{"compound": "ZrTi₃B₂S₂", "space_group": "P3m1, trigonal", "method": "HSE06", "computed bandgap [eV]": 0.0}
{"compound": "SrClBr", "space_group": "P2₁/m, monoclinic", "method": "r2SCAN+SOC", "computed bandgap [eV]": 5.5}